bare (001) surface of monoclinic ZrO$_2$, etch step *OH + *OH → *O + H2O(g) (H2O forming from OH and a neighbouring OH; once the site has reacted with 2 HF), computational cell spanning 1.07 nm² in the surface plane; r²SCAN+rVV10 (remark: the surface is metastable, as it has a lower form; charges from the smooth valence density); Bader charge of the reacting H atom at the transition state: 0.67 e
otherwise H-terminated (110) face of diamond, reaction CH3* → CH2* + H* (decomposition of an adsorbed fragment; the group's H moves to a surface C atom that is bonded to its site) at two bonded surface atoms (C-CH3 and bare C), calculated in a cell of 1.07 square nanometers; r²SCAN+rVV10 (remark: charges from the smooth valence density); Bader charge of the reacting H atom at the transition state: 0.06 e